DFT results

We ran optB88-vdW//r2SCAN+rVV10 on the reaction MoOCl4 → MoOCl3* + Cl* on bare Ta(110) (1.23 nm² cell) (remark: not checked against measurements; other bonds change too) and found that its energy of the adsorbed products relative to the separated reactants, with surface annealing is -8.57 eV.

When O-vacancy defect near the interface of an amorphous La2O3 film on amorphous HfO2 (3.5 Å into the amorphous La2O3 from interface 2, at a site bonded to 4 La) is calculated with r2SCAN (remark: one site in one model; the glass itself may hold the carrier; a nearby site is lower; a lower state of another sort isn't counted; not converged with the cell's size; a lower structure may be missing; the same calculation in HSE06 missed its lab check), the ε(+2/+1) − E_VBM, a-La2O3 is 2.87 eV.

We ran PBEsol on the rutile polymorph of TiO2 ((101) film clamped to the lattice of RuO2, space group P21/c, the ideal rutile cell's axes) (remark: the same calculation in PBEsol on the r2SCAN+rVV10 structure missed its lab check) and found that its ion-clamped dielectric constant in the a direction is 7.58, its ε∞ along b is 7.33 and its c-axis electronic dielectric constant is 8.78.

When gaseous ZnEt(OtBu) (name: (tert-butoxo)(ethyl)zinc) is calculated with binary-encounter-Bethe (BEB) theory on Hartree-Fock orbitals with an ωB97M-V threshold (remark: not checked against measurements), the kiz (Maxwellian, Te = 2 eV) is 3.8e-16 m³/s, the kiz (Maxwellian, Te = 3 eV) is 3.2e-15 m³/s, the kiz (Maxwellian, Te = 5 eV) is 2.3e-14 m³/s and the kiz (Maxwellian, Te = 10 eV) is 1.3e-13 m³/s.